First-principles data

1. amorphous 1:4:1 indium-gallium-zinc oxide, O atom (bonded to 1 In and 2 Ga; 3.38 Å from the defect) at an O vacancy (charge 0; the missing O was bonded to 2 Ga and 1 Zn; nearest metals Ga at 1.5 Å, Ga at 1.6 Å, Zn at 2.7 Å, Ga at 3.0 Å and Ga at 3.5 Å): r2SCAN meta-GGA (remark: not checked against measurements; a learned potential made the glass; with the core hole its sign may differ) O 1s binding energy shift without final-state effects, relative to the O average in the defect-free film 0.03 eV, change in the atom's initial-state O 1s binding energy on introducing the defect -0.28 eV